Simulation summary

X1 phase Y2SiO5, F_O, Wyckoff position 4e at (0.11, 0.12, 0.94) | r2SCAN with HSE06 band edges (remark: further charges may be stable) | unpaired electron number in the q = +1 state: 0.00 | unpaired electron number in the q = 0 state: 1
CaCuSb (P63/mmc), interstitial Ca | r2SCAN with HSE06 band edges | unpaired electron number in the q = +2 state: 0.00 | unpaired electron number in the q = +1 state: 1 | unpaired electron number in the q = 0 state: 2
Ca3Ti2O7 (Cmc21), Ca on Ti's site | r2SCAN with HSE06 band edges | unpaired electron number in the q = -1 state: 1 | unpaired electron number in the q = -2 state: 0.00
AgSnO(PO4) (C2/c), Cl_O, Wyckoff position 4e at (0, 0.08, 0.25) | r2SCAN with HSE06 band edges (remark: further charges may be stable) | unpaired electron number in the q = +1 state: 0.00 | unpaired electron number in the q = 0 state: 1